Relaxed structures from a DFT study of vanadium (V, which isn't a vacancy) on Ti's site in TiO2 (P42/mnm)

They can include metastable forms, forms that only their symmetry keeps from distorting, and reference structures, such as a clean host or a free molecule. Many lattices were held, and may come from another functional. Learned potentials proposed many of the starting structures, and made any amorphous part.

A supercell with the defect (96 O, 47 Ti and 1 V atoms, net moment 1 μB), relaxed in HSE06:
144
Lattice="0 9.1924 8.8595 9.1924 0 -8.8595 0 9.1924 -8.8595" pbc="T T T"
O 7.792 7.789 -14.76
Ti 6.933 6.904 -13.288
O 5.488 8.299 -13.289
O 8.298 10.092 -13.289
Ti 6.895 11.466 -13.287
Ti 9.191 4.575 -11.813
O 7.792 7.788 -11.817
Ti 4.576 9.171 -11.83
O 6.001 10.596 -11.813
O 7.783 12.392 -11.811
Ti 9.112 13.834 -11.825
O 8.299 5.489 -10.339
Ti 6.901 6.847 -10.323
O 5.491 8.297 -10.339
O 3.704 10.083 -10.338
O 8.298 10.089 -10.337
Ti 6.885 11.484 -10.337
O 5.491 12.894 -10.334
O 8.294 14.686 -10.331
O 7.787 3.191 -8.862
O 6.001 6.002 -8.864
O 3.193 7.788 -8.86
O 7.791 7.791 -8.866
Ti 4.639 9.159 -8.892
Ti 9.153 9.163 -8.854
O 5.999 10.595 -8.861
O 7.788 12.384 -8.856
O 6.002 15.194 -8.854
O 7.79 16.984 -8.854
O 8.299 0.897 -7.382
Ti 6.919 2.33 -7.38
O 5.493 3.703 -7.384
O 3.702 5.49 -7.385
O 8.295 5.495 -7.387
Ti 2.3 6.901 -7.383
O 0.897 8.298 -7.38
O 5.484 8.303 -7.385
O 3.698 10.09 -7.386
O 8.296 10.085 -7.385
Ti 2.225 11.528 -7.388
Ti 6.909 11.503 -7.387
O 5.489 12.89 -7.379
O 8.3 14.681 -7.38
Ti 6.894 16.035 -7.396
Ti 6.859 6.894 -7.349
Ti 4.5 9.268 -5.969
O 6 1.403 -5.905
O 3.194 3.191 -5.904
O 7.784 3.199 -5.908
Ti 4.6 4.591 -5.9
Ti 9.137 4.67 -5.895
O 1.407 6 -5.905
O 5.998 5.999 -5.911
O 3.2 7.79 -5.904
O 7.79 7.791 -5.913
Ti 0.002 9.187 -5.91
Ti 9.18 9.169 -5.898
O 1.401 10.603 -5.907
O 5.998 10.588 -5.901
O 3.187 12.39 -5.903
O 7.789 12.382 -5.908
Ti 4.604 13.786 -5.911
Ti 9.187 13.765 -5.908
O 6.002 15.19 -5.908
O 3.704 0.891 -4.429
Ti 2.306 2.317 -4.429
O 5.491 3.702 -4.43
O 3.705 5.491 -4.429
O 8.286 5.501 -4.43
Ti 2.284 6.879 -4.433
V 6.765 7.032 -4.429
O 5.539 8.248 -4.429
O 0.899 8.301 -4.43
O 3.715 10.072 -4.43
O 8.297 10.083 -4.43
Ti 6.861 11.458 -4.43
Ti 2.248 11.575 -4.43
O 0.884 12.905 -4.429
O 5.489 12.891 -4.43
O 3.7 14.686 -4.429
O 8.3 14.679 -4.43
Ti 2.287 16.051 -4.431
O 3.192 3.191 -2.955
Ti 4.61 4.599 -2.96
O 1.407 6.001 -2.955
O 3.2 7.79 -2.956
Ti 9.185 9.179 -2.96
O 1.401 10.603 -2.953
O 5.998 10.588 -2.959
O 3.187 12.389 -2.955
O 7.789 12.382 -2.952
O 1.398 15.198 -2.953
O 6.001 15.191 -2.952
O 3.193 16.982 -2.951
O 5.999 5.999 -2.947
O 7.79 7.791 -2.947
Ti 0.009 9.193 -2.948
Ti 4.502 9.268 -2.893
Ti 4.605 13.793 -2.949
Ti 2.306 2.255 -1.481
O 0.891 3.706 -1.476
O 3.703 5.492 -1.475
Ti 2.307 6.903 -1.481
Ti 6.869 6.902 -1.509
O 0.899 8.3 -1.48
O 5.485 8.304 -1.475
O 3.699 10.089 -1.473
O 8.297 10.086 -1.475
Ti 2.233 11.532 -1.471
Ti 6.909 11.511 -1.474
O 0.888 12.899 -1.474
O 5.491 12.891 -1.48
O 3.7 14.682 -1.477
Ti 2.292 16.092 -1.476
O 0.894 17.488 -1.474
O 1.404 1.409 0.001
O 3.191 3.196 0.002
Ti 0.048 4.621 -0.008
Ti 4.566 4.577 -0.005
O 1.403 6 -0.005
O 3.193 7.788 0.001
Ti 4.668 9.189 0.028
Ti 9.153 9.168 -0.004
O 1.406 10.601 -0.001
O 5.999 10.595 0.001
O 3.192 12.387 -0.003
Ti 0.019 13.782 0.006
Ti 4.563 13.77 0.005
O 1.403 15.192 0.002
O 0.889 3.708 1.474
O 3.701 5.492 1.477
Ti 2.332 6.932 1.477
O 0.895 8.297 1.475
O 5.493 8.298 1.48
O 3.706 10.085 1.479
Ti 2.299 11.438 1.481
O 0.891 12.897 1.475
O 1.398 6.005 2.955
O 3.193 7.789 2.951
Ti 4.61 9.2 2.967
O 1.407 10.597 2.951
O 0.895 8.299 4.43
O 0.894 12.892 4.43
O 1.407 10.597 5.908
